Computed values

trigonal CoPdAg2In in P3m1, no. 156, +2.4% (0001) biaxial strain, out-of-plane dimension fixed
functional: TASK
D(E) averaged from about 0.2 eV below to about 0.2 eV above EF: 0.495 states/eV per atom
spin polarization near the Fermi level: -30.81 %
largest atomic spin magnetic moment: 2.218 μB

cubic SrCaAuSb in F-43m, no. 216
functional: GGA-PBEsol
effective mass of electrons: 0.13 m_0

cubic NiSn2 in Fm-3m, no. 225
functional: GGA-PBEsol
E_form: -0.2 eV per atom

Lu2Si2O7 in P21/c
functional: r²SCAN
lowest zone-center optical phonon frequency (negative if imaginary): 56.79 cm⁻¹
average ε∞: 3.133
direction-averaged n(0): 1.770
experiment: Lu2Si2O7 (C2/m): refractive index 1.74 (Ce-doped)

orthorhombic Ti2WAl3 in Cmmm, no. 65
functional: AM05
average volume per atom: 15 Å³ per atom

monoclinic ordered Sn0.125Si0.875 in Cm, no. 8, biaxial ε∥ = -1.6%, (001) plane
functional: GGA-PBEsol
lowest zone-center optical phonon frequency (negative if imaginary): 59.08 cm⁻¹

rhombohedral NiSnTe2 in R-3m, no. 166
functional: GGA-PBEsol
orientationally averaged ρλ figure of merit: 8.444 10⁻¹⁶ Ω m²
in-plane ρ0 × λ (⊥ c): 9.101 10⁻¹⁶ Ω m²
(ρλ)_c: 7.379 10⁻¹⁶ Ω m²
ν (Hill average): 0.319
longitudinal sound speed in the polycrystalline material: 3.800 km/s
polycrystalline transverse sound velocity: 1.959 km/s

trigonal MgLaAu2Zn2 in P-3m1, no. 164
functional: SevenNet-0 (machine-learned potential)
bulk modulus B: 70 GPa

monoclinic Bi2Ti4O11 (bismuth tetratitanate) in C2/m, no. 12, biaxial ε∥ = -2%, (001) plane
functional: PET-OMat-S (machine-learned potential)
remark: without LO-TO splitting
highest Γ-point phonon frequency: 863 cm⁻¹

tetragonal Au2CuVTe4 in P-42m, no. 111
functional: OFR2
E_form: -0.2 eV per atom

tetragonal Rh5Cd in P4/mmm, no. 123, [110] axis strained uniaxially by +2.4%
functional: r²SCAN
average volume per atom: 15 Å³ per atom

rhombohedral ordered SnSi1.5Ge0.5C2 in R3m, no. 160, under 3 GPa pressure
functional: r²SCAN
average volume per atom: 14 Å³ per atom

orthorhombic FeSeS in Pmn21, no. 31, sheared by +1.5% between the [010] and [001] axes
functional: revTPSS
theoretical min. direct gap: 1.139 eV

orthorhombic ordered InP0.6Sb0.4 in Imm2, no. 44
functional: HSE
theoretical min. direct gap: 0.264 eV

monoclinic ordered AgAlS0.5Se1.5 in C2, no. 5, [100] axis strained uniaxially by +1.2%
functional: r²SCAN+rVV10
theoretical energy band gap: 2.0 eV

rhombohedral In6AlN6Sb in R3m, no. 160
functional: r²SCAN
theoretical energy band gap: 0.0 eV